{"compound": "pristine Rh(111)", "system": "surface Rh atom (bonded to H and 9 Rh, and to S of the adsorbate; 0.1 Å above the adsorbate-free surface's top heavy atom) beside reacted BuSH (split into C4H9S (on Rh) and H (on Rh)), adsorbed at an areal density of 1.01/nm²", "method": "r2SCAN+rVV10", "remark": "other products may be lower", "length of the Rh–H bond [Å]": 1.82, "minimum Rh–Rh bond length [Å]": 2.70, "largest bonded Rh–Rh distance [Å]": 2.77, "interatomic distance of the Rh-S bond (substrate to adsorbate) [Å]": 2.23}